At the r²SCAN level, NpPtPH [P3m1] shows a magnetization of 0.73 T and a P(EF) of 43 %.
At the r²SCAN level, tetragonal SrMgIn2 [P4/mmm] shows an unscreened Drude plasma frequency ħω_p of 6.10 eV, a minimum unscreened plasma energy over polarizations of 4.14 eV, a first (lowest) plasmon energy of 10.88 eV, a −Re(ε)/Im(ε) at a wavelength of 633 nm of 0.98, an αs (opaque sample) of 28 % and a luminous transmittance of a 10 nm thick film of 33 %.